{"compound": "vanadium diselenide", "space_group": "P3̄m1", "system": "neutral vanadium-site vacancy, 24-atom supercell at +1.5% (0001) epitaxial strain", "method": "DFT-LDA", "density of states within about 0.4 eV of the Fermi level [states/eV per atom]": 0.678, "spin polarisation near the Fermi level [%]": 2.53, "net spin moment of the cell [μB]": 1.402, "largest spin moment on one atom [μB]": 0.426}
{"compound": "TaNbN₂", "space_group": "P6̄", "system": "C replacing N, 1/18 substitution", "method": "rev-vdW-DF2", "density of states within about 0.4 eV of the Fermi level [states/eV per atom]": 0.100}
{"compound": "LuThAl₆", "space_group": "P6̄m2", "system": "neutral interstitial He, 24-atom cell, chemical potentials of the pure elements", "method": "DFT-LDA", "remark": "doubtful: it includes the strain energy of another functional's geometry", "formation energy [eV]": 2.58}
{"compound": "tetragonal strontium nickel molybdate", "system": "N replacing O (4-fold site), 16.7% N-doped", "method": "PW91", "net spin moment of the cell [μB]": 1, "largest spin moment on one atom [μB]": 0.802}